Q: What does hybrid DFT (HSE06) give for ZnZr5 [P-62m, No. 189]?
A: The volume per atom is 22.0 A^3/atom.